hexagonal TmMn₆Sn₆(101̄1) slab in P6/mmm / DFT-r2SCAN / γ_surf: 0.94 J/m2
hexagonal Ti₁₀Al₃Sb₃(112̄2) slab in P6̄2m / DFT-r2SCAN / γ_surf: 1.71 J/m2
tetragonal Zn₃MnS₄(114) slab in P4̄m2 / DFT-r2SCAN / γ_surf: 0.57 J/m2
Ag3Sb in Pmmn, (021) surface / DFT-r2SCAN / γ_surf: 0.61 J/m2
orthorhombic BaLu₂S₄(100) slab in Pnma / DFT-r2SCAN / γ_surf: 0.66 J/m2
tetragonal NbAu(102) slab in P4/nmm / DFT-r2SCAN / γ_surf: 1.89 J/m2
orthorhombic NaLa(CO₃)₂(110) slab in Pmc2₁ / r2SCAN+rVV10 / γ_surf: 0.72 J/m2
Mg2AlCr3S8 in R-3m, (02-21) surface / DFT-r2SCAN (remark: may be polar) / γ_surf: 0.91 J/m2
CoSbS in Pbca, (100) surface, no spin / DFT-r2SCAN / γ_surf: 1.08 J/m2
orthorhombic MoGa₂(010) slab in Cmcm / r2SCAN+rVV10 / γ_surf: 1.67 J/m2
cubic Rb₂Pb₂O₃(310) slab in I2₁3 / r2SCAN+rVV10 / γ_surf: 0.52 J/m2
monoclinic Cu₂Al₂SeS₃(201̄) slab in C2 / DFT-r2SCAN / γ_surf: 0.58 J/m2
rhombohedral SiTe(011̄5) slab in R3m / r2SCAN+rVV10 / γ_surf: 0.39 J/m2
monoclinic P₄O₇Se(111̄) slab in P2₁/c / r2SCAN+rVV10 / γ_surf: 0.13 J/m2
BaYTl2 in P4/mmm, (102) surface / DFT-r2SCAN / γ_surf: 0.66 J/m2
Fe7Co4Ga in P-1, (122) surface / DFT-r2SCAN / γ_surf: 2.43 J/m2
orthorhombic ZrCr₂(111) slab in Cmcm / DFT-r2SCAN / γ_surf: 1.99 J/m2
orthorhombic GdPdZn(100) slab in Pnma / DFT-r2SCAN / γ_surf: 1.31 J/m2
trigonal BaRu₂O₆(21̄1̄2) slab in P3̄1m / DFT-r2SCAN / γ_surf: 0.80 J/m2
hexagonal Zr₅Sb₄(101̄0) slab in P6₃/mcm / DFT-r2SCAN / γ_surf: 0.97 J/m2
orthorhombic FeCo₂B(111) slab in Pnma / DFT-r2SCAN / γ_surf: 2.69 J/m2
monoclinic Fe₆Ge₅(021) slab in C2/m / DFT-r2SCAN / γ_surf: 1.19 J/m2
rhombohedral GaNb₄Te₄Se₄(112̄0) slab in R3m / r2SCAN+rVV10 / γ_surf: 0.68 J/m2
hexagonal ScMn₆GaGe₅(0001) slab in P6̄m2 / DFT-r2SCAN / γ_surf: 1.48 J/m2